Calculated properties

Q: What does SevenNet-0 (machine-learned potential) give for monoclinic BaSeAsPO8 (Cm, No. 8) (remark: doubtful: the cell and its end members may not have kept one structure)?
A: The energy of mixing from BaSeP2O8 and BaSeAs2O8 in the C2/m structure is -17.57 meV/atom.